Simulation summary

DD-PBE0 on HSE06 geometries gives a vacancy of O next to a vacancy of O in monoclinic HfO2 in P21/c (charge -1, spin 1/2, on the O site with 4 Hf at a mean 2.20 Å and the O site with 4 Hf at a mean 2.20 Å, about Ci symmetry, nucleus: Hf with 7 O at 2.02 to 2.25 Å, 3.91 Å from the atom with the most spin, mean of 2 alike) (remark: hardly checked against measurements for such a metal; the orbital term is left out, and may be large; the isotropic part lacks core polarization) an isotropic ¹⁷⁷Hf hyperfine coupling a of 3.86 MHz and an axial ¹⁷⁷Hf hyperfine coupling b (A∥ = a + 2b) of 0.14 MHz.